Computed values

PET-MAD-S 1.6 (machine-learned potential) predicts that ZnAt2 [I-42d] (remark: doubtful: it relaxed to a cell whose proportions differ from the given one's by over 8%) has a formation energy of -0.71 eV atom⁻¹.
DFT-HSE06 predicts that CrBiS2 [R-3m] has a maximum local spin moment of 2.957 Bohr magnetons.
DFT-r2SCAN predicts that Mn2IrCo2PdGa2 [P-4m2] (at 2 GPa) has a density of states within about 0.2 eV of the Fermi energy of 0.326 states/eV per atom, a spin polarization near the Fermi level of 26.83 % and a maximum local spin moment of 3.539 Bohr magnetons.
LDA+U+SOC predicts that KVS2O8 [C2/m] has a magnetic moment of 0.17 Bohr magnetons per atom.